{"compound": "gaseous Zn(SH)2", "system": "name: bis(sulfanyl)zinc", "method": "ωB97M-V without VV10//ωB97X-D3(BJ)", "remark": "not checked against measurements", "mean static electronic polarizability [Å³]": 10.5}
{"compound": "reaction RuCp2* → Ru(Cp)* + (Cp)* on Ru(0001) precovered with 3.8 NH per nm²", "system": "A = 1.59 nm²", "method": "r2SCAN+rVV10//rev-vdW-DF2", "remark": "the same calculation in rev-vdW-DF2 missed its lab check on clean surfaces' barriers; the saddle is mainly another motion than the bond's breaking", "activation barrier from the adsorbed reactant [eV]": 1.34, "energy of the transition state relative to the gas-phase reactant [eV]": 0.44}
{"compound": "amorphous Al2O3 surface with an OH density of 7.2 nm⁻²", "system": "reaction O-H* + HfCp2Cl2 → O-Hf(C5H5)Cl2* + CpH (HfCp2Cl2 = dichlorobis(cyclopentadienyl)hafnium), supercell area of 1.11 nm²", "method": "r2SCAN+rVV10", "remark": "one patch of a glass that a learned potential made; the slab has a lower form", "length of the new Hf-O bond in the product [Å]": 1.85}
{"compound": "amorphous HfO2 surface with an OH density of 6.7 nm⁻²", "system": "reaction O-H* + Ru(cymene)(chd) → O-Ru(chd)(cymene·H)* (Ru(cymene)(chd) = (1,3-cyclohexadiene)(p-cymene)ruthenium), supercell area of 1.19 nm²", "method": "optB88-vdW//r2SCAN+rVV10", "remark": "not checked against measurements; one patch of a glass that a learned potential made", "reaction energy (from the separated reactants to the adsorbed products) [eV]": -0.49}
{"compound": "*(CH3)3CNH → *(CH3)3CN + *H over Mo(321)", "method": "r2SCAN+rVV10//rev-vdW-DF2", "remark": "the same calculation in rev-vdW-DF2 missed its lab check", "activation barrier from the adsorbed reactant [eV]": 0.90}
{"compound": "gas-phase dissociative electron attachment e⁻ + GaMe2(CH2SiMe3) → GaMe(CH2SiMe3)⁻ + CH3", "method": "r2SCAN-D4//ωB97X-D3(BJ)", "remark": "not checked against measurements", "thermochemical threshold energy at 0 K [eV]": 1.90}
{"compound": "wurtzite GaN", "system": "point defect Cd(Ga), total magnetization (μB): 1 for q = 0, 0 for q = -1", "method": "HISS", "remark": "such barriers missed their lab check, and real ones can be far lower", "classical capture barrier from the configuration-coordinate curves (electron capture at charge 0) [eV]": 2.11, "Marcus capture barrier (hole capture at charge -1) [eV]": 0.01}
{"compound": "layered hexagonal AlN doped with 4.17 cat% Yb, held flat", "system": "stress-free, Al46Yb2N48 SQS supercell, one configuration", "method": "HSE06 on r2SCAN+rVV10 geometries", "remark": "this method missed its lab check; 4f levels left out", "calculated band gap (counting any defect levels) [eV]": 4.47}
{"compound": "aqueous cleavage of the Si-N bond of Si(NH2)2(OH)-NHSiH3 (a cluster model of silicon nitride) by H2O2 (keeping its O-O bond)", "system": "explicit solvation by 3 further H2O, 1 mol dm⁻³ etchant, by an associative mechanism", "method": "PBE0-D3(BJ)/SMD//B3LYP-D4", "remark": "this method missed its lab check; the change with temperature is unreliable; ωB97M-V's Si-N barriers are far below those from measured etch rates", "log10 of the Eyring rate per bond in s⁻¹ (80 °C, 1 mol/L of etchant)": 2.5}
{"compound": "gas-phase abstraction Ir(EtCp)(chd) + CH3 → Ir(cyclo[CH2CHCHCHCHCH])(EtCp) + CH4", "system": "chd: 1,3-cyclohexadiene", "method": "r2SCAN-D4//ωB97X-D3(BJ)", "remark": "the same calculation in ωB97M-V missed its lab check on activation energies", "activation enthalpy at 298 K (from separated reactants, doublet path) [kJ/mol]": 18.0}
{"compound": "NbSi2", "space_group": "P6_222", "system": "point defect v(Nb)", "method": "LAK + defect scattering theory", "remark": "not checked against measurements", "residual resistivity in the dilute limit (averaged over directions) [μΩ cm per at.%]": 74.6}
{"compound": "H⁺ fragment ion production via e⁻ + InH(NH2)2 → In(NH2)2 + H⁺ + 2e⁻ in the gas phase", "method": "PBE0-D3(BJ)//ωB97X-D3(BJ)", "remark": "not checked against measurements", "thermochemical threshold energy at 0 K [eV]": 16.52}